Within r²SCAN, indium-doped silicon (Fd-3m) with a substitutional dopant concentration of 7.7×10²⁰ cm⁻³ (1.56 at.%) (neutral dopants arranged periodically, fixed undoped r2SCAN cell, without spin-orbit interaction) (remark: the same calculation in HSE06 missed its lab check) is found to have a Drude effective mass for an equal density of holes in the rigid bands of the undoped host of 0.365 m_0 and an unscreened intraband plasma energy ħω_p of the dopant-free host with the Fermi level rigidly shifted to the same hole density of 1.71 eV.

Within HSE06 (partly with r2SCAN force constants) + T-matrix and Boltzmann transport, interstitial H in germanium (defects of charge -1, ignoring scattering from mobile carriers) (remark: the same calculation in r2SCAN missed its lab check on dopants that give free carriers; from a small supercell, whose images affect the defect strongly) is found to have a lattice thermal conductivity at room temperature for a defect concentration of 1 × 10¹⁷ cm⁻³ of 66.5 W/m-K, a κ_L at room temperature with 1 × 10¹⁸ defects/cm³ of 66.1 W/m-K, a lattice thermal conductivity at room temperature for a defect concentration of 1 × 10¹⁹ cm⁻³ of 62.7 W/m-K, a lattice heat conductivity for 1 × 10²⁰ defects per cubic centimetre at room temperature of 47.7 W/m-K and a lattice thermal conductivity at room temperature for a defect concentration of 1 × 10²¹ cm⁻³ of 23.5 W/m-K.

Within rev-vdW-DF2, the reaction C2* → 2 C* on Pt(111) (remark: this method missed its lab check; no saddle, as the path falls straight to the products) is found to have a proposed-path barrier height above the adsorbed initial state of 0.13 eV.

Within ωB97M-V/C-PCM//B3LYP-D4, the oxidation of the Al–Sb bond in the AlSb cluster model Al(OH)2(H2O)-SbH2 by Br2 in aqueous solution (one-step oxidation, [etchant] = 1 M, 3 extra explicit H2O) (remark: this method missed its lab check; the change with temperature is unreliable; the metal has fewer neighbors than in many solids, so may react far more easily than its film; the metal may hold too few waters; ωB97M-V's barriers on metals are below measured ones) is found to have a log10(k_Eyring/s⁻¹) per bond at 80 °C with 1 mol/L etchant of 6.7.

The reaction AlMe3 → AlMe2* + Me* (AlMe3 = trimethylaluminium) at a full inhibitor layer of (dimethylamino)trimethylsilane (bound by SiMe3(NMe2) + H* → SiC3H9* + C2H7N; 2.7 per nm²), less one molecule per cell, on amorphous Al2O3 with 7.2 OH per nm² (1.11 nm² cell) was studied in r2SCAN+rVV10 (remark: not checked against measurements; one patch of a glass that a learned potential made; the slab has a lower form), where its energy change of reaction from isolated reactants to adsorbed products equals 0.03 eV.

Within LAK on r2SCAN geometries, an In atom (bonded to 6 O; 2.18 Å from the defect) at an O vacancy (charge +2; the missing O was bonded to 1 In and 2 Ga; nearest metals Ga at 2.1 Å, In at 2.2 Å, Ga at 2.4 Å, Zn at 3.0 Å and Ga at 3.0 Å) in amorphous InGaZnO4 (cooled at 270 K/ps) (remark: such values missed their lab check, which had only other elements; a learned potential made the glass; includes a lasting rearrangement of the glass) is found to have a nuclear quadrupole interaction constant C_Q(¹¹⁵In) of 93 MHz.

Within transition-state theory on optB88-vdW//r2SCAN+rVV10, (cyclopentadienyl)trimethoxohafnium adsorbed on wurtzite-type CoO(0001) surface with a bridging OH coverage of 5.7 nm⁻² (model of the native oxide of Co) (1.40 nm² supercell) (remark: not checked against measurements; includes a rearrangement of the surface; this method nearly closes the oxide's gap) is found to have an Arrhenius activation energy of molecular desorption at 250 °C of 2.10 eV, a lg(k_des/s⁻¹), molecular desorption, T = 150 °C of -1.4, a lg(k_des/s⁻¹), molecular desorption, T = 250 °C of 3.4, a lg(k_des/s⁻¹), molecular desorption, T = 350 °C of 6.6 and a lg(k_des/s⁻¹), molecular desorption, T = 450 °C of 8.9.

one Ir atom on a suspended 1H-MoS2 monolayer having a single upper-face S vacancy, with 6% biaxial tensile strain (landing site when arriving from above) was studied in r2SCAN+rVV10, where its Bader charge of Ir equals -0.42 e, its Hirshfeld atomic spin moment, Ir equals 0.38 μB, its total magnetic moment equals 1 μB and its closest Ir–Mo distance equals 2.48 angstrom.

Within transition-state theory on optB88-vdW//r2SCAN+rVV10, the reaction HfCp(OMe)3 → C8H13HfO3* + H* (by C-H scission; HfCp(OMe)3 = (cyclopentadienyl)trimethoxohafnium) at a full inhibitor layer of butanethiol (bound by BuSH → C4H9S* + ½ H2; 5.7 per nm²) on clean (0001) surface of ruthenium (A = 1.57 nm², P = 10 Pa) (remark: not checked against measurements; from a constrained structure, not a true saddle; the final products' energy is unknown; the inhibitors move aside, over an unknown barrier; with estimated vibrations) is found to have a log10(net TOF / s⁻¹) at 150 °C, without competing reactions of -47.1, a log10(net TOF / s⁻¹) at 250 °C, without competing reactions of -39.3 and a log10(net TOF / s⁻¹) at 350 °C, without competing reactions of -33.9.

Ni on Hf's site in monoclinic HfO2 (space group P21/c) (charge +1, spin 1/2, about C1 symmetry, nucleus: O with 1 Ni at 1.95 Å and 2 Hf at 2.37 to 2.40 Å, with the most spin) was studied in DD-PBE0 on HSE06 geometries (remark: a lower, rearranged state exists; the ground state is unsure), where its ¹⁷O isotropic hyperfine coupling constant equals -54.4 MHz, its ¹⁷O dipolar hyperfine coupling T (A∥ = a_iso + 2T) equals -130 MHz, its eQV_zz/h at the ¹⁷O nucleus equals -12.9 MHz and its ∫(ρ↑ − ρ↓) dV over the atom's Voronoi cell equals 0.906 electrons.

An O atom (in C6H15O3Si; bonded to C and Si; accepting an H bond from O; one of 3 alike) of the adsorbed product of the step O-H* + Si(OEt)4 → O-Si(OEt)3* + EtOH on OH-terminated α-cristobalite SiO2(101) bearing 4.9 single Si–OH groups per square nanometer (θ = 0.61 nm⁻²) was studied in HSE06 ΔSCF on r2SCAN+rVV10 geometries (remark: not checked against measurements; the product may have lower forms), where its O 1s XPS chemical shift with respect to gaseous tetraethyl orthosilicate (O bonded to C and Si) equals 0.57 eV.

Within r2SCAN-D4/SMD//B3LYP-D4, the aqueous cleavage of the Zn-O bond of Zn(OH)(H2O)2-OGa(OH)2(H2O) (a cluster model of an oxide of In, Ga, Zn or Sn, such as IGZO or ITO) by HF2⁻ (3 further explicit waters, etchant at 1 mol/L, a path on which the metal first binds the new group) (remark: this method missed its lab check; the change with temperature is unreliable; the metal has fewer neighbors than in many solids, so may react far more easily than its film; the metal may hold too few waters; ωB97M-V's barriers on metals are below measured ones; forms with a further bridge, which can be much lower, were left out) is found to have a log10(k_Eyring/s⁻¹) per bond at 80 °C with 1 mol/L etchant of 10.9.

Within LAK on r2SCAN geometries, an O atom (bonded to 3 In and 1 Zn; 2.95 Å from the defect) at an O vacancy (charge 0; the missing O was bonded to 1 In and 3 Zn; nearest metals In at 1.5 Å, Zn at 1.8 Å, Zn at 1.9 Å, Zn at 2.6 Å and Zn at 3.0 Å) in amorphous indium gallium zinc oxide with an atomic ratio of In:Ga:Zn = 5:1:6 (remark: such values missed their lab check; a learned potential made the glass) is found to have a ¹⁷O NMR quadrupolar coupling parameter C_Q of 2.77 MHz.

Within PBEsol on r2SCAN+rVV10 geometries, a freestanding (111) film of cubic-phase CeO2 (fluorite, space group Fm-3m) with a thickness of 3 cation layers (bare surfaces) (remark: not checked against measurements) is found to have a surface energy γ (mean of both faces) of 0.83 J m⁻², an energy relative to the bulk cubic (fluorite, Fm-3m) phase of 439.5 meV per cation and an absolute vacuum-level difference between the two surfaces of 0.00 eV.

Within RPBE//rev-vdW-DF2, the (110) facet of CoSi2, Co/Si-terminated, with adsorbed CN (surface cell area 1.21 nm²) (remark: not checked against measurements) is found to have an E_f/adsorbate (mean) at 10.7 per nm², gas references CH4, NH3 and H2 of 3.47 eV, an E_f/adsorbate (mean) at 11.5 per nm², gas references CH4, NH3 and H2 of 3.61 eV and an E_f/adsorbate (mean) at 13.2 per nm², gas references CH4, NH3 and H2 of 3.86 eV.

Within r²SCAN, hydrogen interstitial (H_i) in a-In-Ga-Zn-O with In:Ga:Zn = 2:1:1 (independent structural model 1 with 171 atoms) (remark: a learned potential made the glass; not checked against measurements) is found to have a mean energy over all O sites relative to the most stable form found, charge +1 of 0.74 eV and a σ_E over all O sites, q = +1 of 0.35 eV.

Interstitial O in cubic aluminum (space group No. 225) was studied in PBEsol (remark: not checked against measurements), where its ΔE_f relative to the most stable O site equals 0.00 eV.

AlF3 adsorbed on Al-terminated γ-TiAl(110) was studied in rev-vdW-DF2, where its nearest-neighbor distance from adsorbate Al to surface Al equals 2.77 angstrom, its nearest surface Ti distance from adsorbate Al equals 2.77 angstrom, its nearest surface Al distance from adsorbate F equals 1.90 angstrom and its longest Al-F bond length in the adsorbate equals 1.83 angstrom.

Within rev-vdW-DF2, N2O on clean NiSi(010) (Pnma setting, b the shortest axis) (molecular adsorbate, areal density 0.89 nm⁻²) (remark: not checked against measurements; may include a relaxation of the slab itself; the thin slab distorts; the surface is metastable, as it has a lower form; at best metastable, as a reacted form is lower in r2SCAN+rVV10; a bond of the surface opens) is found to have an adsorption energy, defined as E(adsorbate/surface) − E(surface) − E(free adsorbate) of -1.60 eV.

Vacancy-assisted Ag migration in cubic copper (space group No. 225) (Cu-site substitutional–vacancy pair, vacancy also on the Cu site) was studied in r²SCAN, where its QTAIM charge of Ag in the ground-state configuration equals -0.14 e, its local magnetic moment on Ag in the most stable configuration equals 0.0 μB, its ground-state relaxation volume equals 2.3 Å3 and its shortest Ag–Cu interatomic distance in the most stable configuration equals 2.55 angstrom.

Within ωB97M-V//ωB97X-D3(BJ), the gas-phase dissociation c-C4F7⁻ → c-C4F6⁻ + F (parent molecule: heptafluorocyclobutyl radical) (remark: not checked against measurements) is found to have an energy of dissociation at 0 K of 4.79 eV.

CH3C(O)2CHC(CH2)O* → CH3C(O)2CHC(CH)O* + H* on Mo(110) was studied in rev-vdW-DF2, where its r(C···H) of the scissile bond in the transition structure equals 1.62 angstrom, its magnitude of the TS imaginary frequency with the slab atoms held fixed equals 1077 cm^-1, its Bader charge on the adsorbate in the transition state (net) equals -2.59 e and its ZPE correction to the forward barrier equals -0.16 eV.

An N atom (bonded to H and 2 C) of gaseous diisopropylamine (HNiPr2) (isolated, in vacuum) was studied in PBEsol ΔSCF on r2SCAN+rVV10 geometries, where its N 1s XPS binding energy on the vacuum scale with single-line experimental calibration equals 404.23 eV and its N 1s binding energy shift relative to N bonded to 3 H in gas-phase NH3 equals -1.29 eV.

An O atom (bonded to 5 In at 2.18 to 2.58 Å) in amorphous ternary oxide containing indium and zinc in a mole ratio of 5 to 1 (quenched, defect-free, sample ID 1) was studied in HSE06 on r2SCAN geometries (remark: such values missed their lab check; a learned potential made the glass), where its ¹⁷O NMR quadrupolar coupling parameter C_Q equals -1.85 MHz.